{"formula": "LiPaF6", "sg": "Fm-3m", "xc": "HSE06 hybrid DFT", "calculated direct band gap [eV]": 6.87}
{"formula": "Ti₂TcAl", "sg": "Fm3̄m", "xc": "DFT (PBEsol)", "PBEsol (∂P/∂T)_V at 300 K [MPa/K]": 4.22}
{"formula": "InZrTaN4", "sg": "Ima2", "xc": "r2SCAN meta-GGA", "high-frequency relative permittivity": 8.49, "minimum optical phonon frequency at q = 0 [cm⁻¹]": 38, "max. Gamma-point phonon frequency (incl. LO/TO splitting) [cm⁻¹]": 784, "mean polar phonon frequency [cm⁻¹]": 201}
{"formula": "KTlSe2", "sg": "I-42d", "xc": "r2SCAN meta-GGA", "total magnetic moment per atom [μB per atom]": 0.00}
{"formula": "Hf₂SbTe", "sg": "P6̄m2", "xc": "r²SCAN with spin-orbit coupling", "average spin splitting at the Fermi level (r2SCAN) [meV]": 96}
{"formula": "Zr₅Ge₃C", "sg": "P6₃/mcm", "xc": "r2SCAN meta-GGA", "formation energy from the elements [eV per atom]": -0.96}
{"formula": "Tl2SeO3", "sg": "C2", "xc": "HSE06 hybrid DFT", "calculated bandgap [eV]": 3.95}
{"formula": "Ca₂Tl₂N", "sg": "P3̄m1", "xc": "r²SCAN+rVV10", "formation energy from the elements [eV per atom]": -0.70}
{"formula": "RbNaMo₃O₁₀", "sg": "Pnma", "xc": "r²SCAN, of the electrons alone, at long wavelengths", "refractive index n": 1.875, "linear birefringence": 0.266}
{"formula": "PdIBr", "sg": "P2₁/c", "xc": "r²SCAN+rVV10", "formation energy from the elements [eV per atom]": -0.34}
{"formula": "Na₂BaPt", "sg": "Cmcm", "xc": "r2SCAN meta-GGA", "cell volume per atom [Å^3/atom]": 34.5}
{"formula": "Sr₂P₂O₇ (strontium diphosphate)", "sg": "Pnma", "xc": "r2SCAN meta-GGA", "D_calc [g/cc]": 3.65, "decomposition energy (negative if stable) [meV atom⁻¹]": -23, "cohesive energy per atom [eV per atom]": 5.77, "measured": "Sr2P2O7 (α, Pna21): density = 3.65 g/cm³ (X-ray)"}
{"formula": "Sc₂RuTe₂", "sg": "I4̄2d", "xc": "r2SCAN meta-GGA", "cell volume per atom [Å^3/atom]": 23.4}
{"formula": "Ag₂TeO₃ (silver tellurite)", "sg": "P2₁/c", "xc": "r²SCAN+rVV10", "formation energy from the elements [eV per atom]": -0.67}
{"formula": "beta-niobium subcarbide", "sg": "P3̄1m", "xc": "r2SCAN meta-GGA", "cell volume per atom [Å^3/atom]": 14.1}
{"formula": "Zn₂PoO₃F₂", "sg": "P1̄", "xc": "r²SCAN+rVV10", "cell volume per atom [Å^3/atom]": 13.3}